First-principles data

With r²SCAN+rVV10, we obtain for layered hexagonal ZnO, held flat, with In substituted on 4.17% of cation sites and 2.08% of cation sites left vacant for charge compensation (stress-free, one quasi-random Zn45In2O48 cell) an average volume per cation of 22.66 Å^3 and a lattice constant ratio (c/a) of 1.299.
Calculations on the gas-phase reaction ScMe3 + NH3 → ScMe2(NH2) + CH4 with r²SCAN-D4//PBE0-D3(BJ) (remark: not checked against measurements) yield a ΔrH(298 K) of -130.0 kJ/mol.